monoclinic Re1 S3 Se3 V2 (space group Cm) by rVV10 → electronic density of states near the Fermi level (within about 0.2 eV) 0.280 states/eV per atom, spin polarisation near the Fermi level -49.07 %, highest spin moment of any atom 0.501 Bohr magnetons
trigonal Ca1 Mn2 P2 (space group P-3m1) by HSE06 hybrid DFT (remark: doubtful: the average over energy may be far from the value at the Fermi level itself, and can even change the other way) → electronic density of states near the Fermi level (within about 0.2 eV) 0.274 states/eV per atom
hexagonal Cu1 Pb1 Sc1 (space group P-62m), +1.6% biaxial strain in the (10-10) plane by r2SCAN meta-GGA → electronic density of states near the Fermi level (within about 0.2 eV) 0.191 states/eV per atom, strain-induced change in total energy 4.415 meV/atom, average in-plane stress (σxx + σyy)/2 (tensile > 0) 2.337 GPa
orthorhombic Al4 Co2 Pt1 (space group Imm2) by BLYP → electronic density of states near the Fermi level (within about 0.2 eV) 0.473 states/eV per atom
hexagonal C1 Sn1 Zr2 (space group P63/mmc), on the lattice of Zr2GeC by DFT (PBEsol) (remark: doubtful) → electronic density of states near the Fermi level (within about 0.2 eV) 0.324 states/eV per atom, polycrystalline shear modulus in the Voigt-Reuss-Hill approximation 111.5 GPa, VRH Poisson's ratio 0.273, polycrystalline longitudinal sound velocity 6.656 km/s, vt (polycrystal) 3.719 km/s, θD from the mean sound velocity 487.8 K
tetragonal Mg1 Sc1 Sn6 (space group P4/mmm) by DFT-LDA (remark: doubtful) → electronic density of states near the Fermi level (within about 0.2 eV) 0.456 states/eV per atom
cubic In4 Pd1 Pt3 (space group Im-3m), +1.5% uniaxial strain along [110] by r2SCAN meta-GGA → electronic density of states near the Fermi level (within about 0.2 eV) 0.312 states/eV per atom, strain-induced change in total energy 0.562 meV/atom, σ (uniaxial, tension positive) 0.853 GPa
trigonal Ag1 Cu8 (space group P-31m) by OFR2 (remark: doubtful) → electronic density of states near the Fermi level (within about 0.2 eV) 0.268 states/eV per atom
orthorhombic Ge2 Lu2 Zn1 (space group Immm) by optPBE-vdW → electronic density of states near the Fermi level (within about 0.2 eV) 0.676 states/eV per atom
tetragonal Li1 Pd8 (space group I4/mmm), on the lattice of Pd8Cu by HSE06 hybrid DFT → electronic density of states near the Fermi level (within about 0.2 eV) 0.831 states/eV per atom
orthorhombic Co1 Fe1 Pt2 (space group Imm2) by r2SCAN meta-GGA → electronic density of states near the Fermi level (within about 0.2 eV) 0.704 states/eV per atom, average vF 3.696 10⁵ m/s, spin polarisation near the Fermi level -59.00 %, highest spin moment of any atom 3.291 Bohr magnetons, μ_orb of the most magnetic element 0.048 Bohr magnetons
monoclinic C3 Cr2 V2 (space group C2/m) by r2SCAN meta-GGA → electronic density of states near the Fermi level (within about 0.2 eV) 0.638 states/eV per atom
Pd5Ag2Te (space group I4mm) by mBEEF → electronic density of states near the Fermi level (within about 0.2 eV) 0.435 states/eV per atom
tetragonal Al3 La2 Pd4 Si1 (space group P-4m2), +2.4% biaxial strain in the (100) plane by rMS-RPBEl → electronic density of states near the Fermi level (within about 0.2 eV) 0.631 states/eV per atom, strain-induced change in total energy 10.79 meV/atom, average in-plane stress (σxx + σyy)/2 (tensile > 0) 3.706 GPa
Cr2Ir (space group C2/m) by v2-sregTM → electronic density of states near the Fermi level (within about 0.2 eV) 0.931 states/eV per atom
hexagonal Al3 Mn1 Si2 Y3 (space group P-62m) by PBEsol+SOC → electronic density of states near the Fermi level (within about 0.2 eV) 0.585 states/eV per atom, highest spin moment of any atom 2.263 Bohr magnetons, magnitude of the largest atomic orbital magnetic moment 0.040 Bohr magnetons